Computed values

r2SCAN run on Mo₄S₃Se₄Te (space group P3m1) (remark: doubtful: it includes the strain energy of another functional's geometry) finished: formation energy = -0.75 eV/atom